Calculated properties

With TM, we obtain for α-TeO₂(101) (8.1-Å-thick slab) a VBM depth below vacuum of 6.07 eV.

Calculations on a 2D sheet of Ge₂Bi₂S₅ [P3̄m1, #164] (2 layers thick) with rVV10 yield a VBM depth below vacuum of 6.01 eV.

Calculations on a 2D sheet of YZnPS with r²SCAN yield a VBM depth below vacuum of 6.46 eV.

Calculations on Pb₂CdSeTe₂(112̄0) [P3m1, #156] (10.9-Å-thick slab) with r²SCAN+rVV10+SOC yield a VBM depth below vacuum of 5.04 eV.

With r²SCAN+rVV10, we obtain for Ba₂Nb₂O₇(110) [C2/m, #12] (18.6-Å-thick slab) a VBM depth below vacuum of 6.34 eV.

Calculations on the (001) surface of CdAs2 [P41212] (20.6 Å film) with HISS yield a VBM depth below vacuum of 5.08 eV.

Calculations on GeSc₂Te₄(100) [I4̄m2, #119] (14.6-Å-thick slab) with MS1 yield a VBM depth below vacuum of 4.76 eV.

With optB88-vdW, we obtain for BaTlAs(112̄0) [P3m1, #156] (11.5-Å-thick slab) a VBM depth below vacuum of 3.70 eV.

Calculations on ScInAlN₃(010) [C2/c, #15] (9.3-Å-thick slab) with HISS yield a VBM depth below vacuum of 5.58 eV.

Calculations on alpha-Ga₂O₃(0001) [R3̄c, #167] (4.5-Å-thick slab) with GGA-PBEsol yield a VBM depth below vacuum of 6.21 eV.

With HSE, we obtain for Ga₃As₂Sb(110) [Cmc2₁, #36] (4.0-Å-thick slab) a VBM depth below vacuum of 5.80 eV.

With HSE, we obtain for Cs₂PbCl₂At₂(100) [I4/mmm, #139] (11.3-Å-thick slab) a VBM depth below vacuum of 5.69 eV.